DFT results

Task: estimate the r2SCAN+rVV10 result for the band of the antisymmetric Si-C stretch of CH3 bonded to Si (mixed with the motion of the slab's own bonds; rock of CH3 bonded to Si; 2 modes per cell) at the reacting site before the step O-SiMe3* + ZrCl4 → O-ZrCl3* + SiMe3Cl (earlier: SiMe3(NMe2) binds at O-H and loses NMe2 as HNMe2) on alpha-cristobalite SiO₂ (101) surface carrying 4.9 × 10¹⁴ single silanols/cm² (lateral cell size 1.6 nm²).
Answer: average length of the stretching bonds 1.859 angstrom and longitudinal interatomic force constant (Cartesian IFC) of the bond 15.3 eV/Å²